Compound, Symmetry, Method, Density of states N(E) averaged over approximately E_F ± 0.2 eV [states/eV per atom]
monoclinic Sc4STe5, C2/m, optB88-vdW, 0.291